DFT results

We ran r2SCAN meta-GGA on the SrAl(11-20) surface in #166 (film thickness 11.2 Å) and found that its mean nearest-neighbour (NN) spacing is 2.979 angstrom, its slab thickness between the outermost nuclei is 9.099 angstrom and its shortest nearest-neighbor distance is 2.539 angstrom. When the (100) surface of Ca3HfZr2N6 in C2/m (7.0 Å film) is calculated with HSE06 hybrid DFT, the mean nearest-neighbour (NN) spacing is 2.225 angstrom, the slab thickness between the outermost nuclei is 4.903 angstrom and the shortest nearest-neighbor distance is 2.102 angstrom. We ran r2SCAN meta-GGA on the Hf3Zn2In(110) surface in #123 (film thickness 8.5 Å) and found that its mean nearest-neighbour (NN) spacing is 2.857 angstrom, its slab thickness between the outermost nuclei is 6.713 angstrom and its shortest nearest-neighbor distance is 2.793 angstrom. We ran r2SCAN meta-GGA on the (100) surface of Hf4TiN5 in I4/m (3.5 Å film) and found that its mean nearest-neighbour (NN) spacing is 2.077 angstrom, its slab thickness between the outermost nuclei is 3.041 angstrom and its shortest nearest-neighbor distance is 2.034 angstrom. We ran r2SCAN meta-GGA on the TaNb2C3(100) surface in #129 (film thickness 7.9 Å) and found that its mean nearest-neighbour (NN) spacing is 2.143 angstrom, its slab thickness between the outermost nuclei is 6.341 angstrom and its shortest nearest-neighbor distance is 2.081 angstrom. We ran r2SCAN meta-GGA on the (110) surface of Ti3GeC in Cmcm (6.0 Å film) and found that its mean nearest-neighbour (NN) spacing is 2.141 angstrom, its slab thickness between the outermost nuclei is 5.011 angstrom and its shortest nearest-neighbor distance is 1.938 angstrom. We ran DFT (PBEsol) on the (100) surface of RaMnSbF in P4/nmm (6.7 Å film) (remark: not the ground state) and found that its mean nearest-neighbour (NN) spacing is 2.588 angstrom, its slab thickness between the outermost nuclei is 4.561 angstrom and its shortest nearest-neighbor distance is 2.557 angstrom. When a thin film exposing the (100) face of HfTi2Al2 (~7 Å thick, indexed on the ordered crystal's axes, outermost Al replaced by Mg) is calculated with DFT (PBEsol), the mean nearest-neighbour (NN) spacing is 2.754 angstrom, the distance between the outermost atomic planes is 6.383 angstrom and the nearest-neighbour distance from a substitution site to the rest of the slab is 2.798 angstrom. We ran r2SCAN meta-GGA on the TaMo2Si6(100) surface in #12 (film thickness 5.9 Å) and found that its mean nearest-neighbour (NN) spacing is 2.427 angstrom, its slab thickness between the outermost nuclei is 5.514 angstrom and its shortest nearest-neighbor distance is 2.296 angstrom. We ran HSE06 hybrid DFT on the (010) surface of KCl2 in C2/m (8.6 Å film) and found that its mean nearest-neighbour (NN) spacing is 2.610 angstrom, its slab thickness between the outermost nuclei is 6.903 angstrom and its shortest nearest-neighbor distance is 2.013 angstrom. We ran DFT (PBEsol) on the UAsS(100) surface in #139 (film thickness 3.8 Å) and found that its mean nearest-neighbour (NN) spacing is 2.683 angstrom, its slab thickness between the outermost nuclei is 4.266 angstrom and its shortest nearest-neighbor distance is 2.658 angstrom. We ran DFT (PBEsol) on the Ta4Co5(100) surface in #139 (film thickness 8.0 Å) and found that its mean nearest-neighbour (NN) spacing is 2.456 angstrom, its slab thickness between the outermost nuclei is 6.979 angstrom and its shortest nearest-neighbor distance is 2.432 angstrom. When the (010) surface of CsCuAs in C2/m (4.1 Å film) is calculated with r2SCAN meta-GGA, the mean nearest-neighbour (NN) spacing is 2.754 angstrom, the slab thickness between the outermost nuclei is 2.920 angstrom and the shortest nearest-neighbor distance is 2.327 angstrom. When the V3WRu2(010) surface in #65 (film thickness 12.7 Å) is calculated with r2SCAN meta-GGA, the mean nearest-neighbour (NN) spacing is 2.541 angstrom, the slab thickness between the outermost nuclei is 10.64 angstrom and the shortest nearest-neighbor distance is 2.418 angstrom. We ran r2SCAN meta-GGA on the YScPt(10-10) surface in #189 (film thickness 18.3 Å) and found that its mean nearest-neighbour (NN) spacing is 2.760 angstrom, its slab thickness between the outermost nuclei is 17.22 angstrom and its shortest nearest-neighbor distance is 2.527 angstrom. When the (10-10) surface of WRu5 in P-62m (12.2 Å film) is calculated with r2SCAN meta-GGA, the mean nearest-neighbour (NN) spacing is 2.625 angstrom, the slab thickness between the outermost nuclei is 10.79 angstrom and the shortest nearest-neighbor distance is 2.559 angstrom. When the Mn2Fe(001) surface in #15 (film thickness 9.8 Å) is calculated with r2SCAN meta-GGA, the mean nearest-neighbour (NN) spacing is 2.334 angstrom, the slab thickness between the outermost nuclei is 7.700 angstrom and the shortest nearest-neighbor distance is 2.299 angstrom. When the BiAsSe(110) surface in #62 (film thickness 8.7 Å) is calculated with r2SCAN meta-GGA, the mean nearest-neighbour (NN) spacing is 2.618 angstrom, the slab thickness between the outermost nuclei is 8.473 angstrom and the shortest nearest-neighbor distance is 2.404 angstrom. When the (001) surface of Mn2VS4 in C2/m (15.6 Å film) is calculated with DFT (PBEsol), the mean nearest-neighbour (NN) spacing is 2.244 angstrom, the slab thickness between the outermost nuclei is 14.95 angstrom and the shortest nearest-neighbor distance is 2.147 angstrom. When the Fe2Co3Ge(10-10) surface in #164 (film thickness 13.8 Å) is calculated with DFT (PBEsol), the mean nearest-neighbour (NN) spacing is 2.360 angstrom, the slab thickness between the outermost nuclei is 12.37 angstrom and the shortest nearest-neighbor distance is 2.216 angstrom. We ran r2SCAN meta-GGA on the Ba2Sr7(0001) surface in #164 (film thickness 12.3 Å) and found that its mean nearest-neighbour (NN) spacing is 4.073 angstrom, its slab thickness between the outermost nuclei is 11.04 angstrom and its shortest nearest-neighbor distance is 4.032 angstrom. When a thin film exposing the (10-11) face of Mg2LaAs2 (~10 Å thick, indexed on the ordered crystal's axes, outermost As replaced by P) is calculated with DFT (PBEsol), the mean nearest-neighbour (NN) spacing is 2.640 angstrom, the distance between the outermost atomic planes is 8.885 angstrom and the nearest-neighbour distance from a substitution site to the rest of the slab is 2.468 angstrom. When a thin film exposing the (010) face of ordered Mg0.2Cd0.8Se (slab thickness ca. 9 Å, Miller indices {110} in the underlying cubic lattice, Te substitution at the outermost Se positions) is calculated with DFT (PBEsol), the mean nearest-neighbour (NN) spacing is 2.617 angstrom, the distance between the outermost atomic planes is 7.441 angstrom and the nearest-neighbour distance from a substitution site to the rest of the slab is 2.704 angstrom. We ran r2SCAN meta-GGA on the Hg3SeTe2(010) surface in #44 (film thickness 6.8 Å) and found that its mean nearest-neighbour (NN) spacing is 2.718 angstrom, its slab thickness between the outermost nuclei is 4.942 angstrom and its shortest nearest-neighbor distance is 2.644 angstrom.